HSE06 hybrid DFT run on Ca₅Sb₃ (space group P6₃/mcm) finished: computed energy gap = 0.00 eV